Computed values

Task: estimate the r2SCAN result for Ba2GdAmO6 [Fm-3m].
Answer: energy above hull 0.0 meV/atom, cohesive energy 5.88 eV/atom, density 7.70 g/cm³ and formation energy with spin-orbit coupling -3.198 eV/atom

Task: estimate the r2SCAN result for Ti₂GaN [P6₃/mmc, hexagonal].
Answer: elastic constant (C11) 327 GPa, elastic constant (C12) 81.8 GPa, elastic constant (C13) 106 GPa, elastic constant (C33) 303 GPa and elastic constant (C44) 130 GPa

Task: estimate the r2SCAN+rVV10 result for C₄H₈Cl₂CoO₂ [C2/c, monoclinic].
Answer: effective density of valence states at 300 K 1.8e+21 per cm³, distance to the next valence band of its spin 0.00 eV and distance to the valence top of the other spin 0.52 eV

Task: estimate the r2SCAN result for CePtAl₄Ge₂ [R3̄m, rhombohedral].
Answer: calculated band gap with spin-orbit coupling 0.00 eV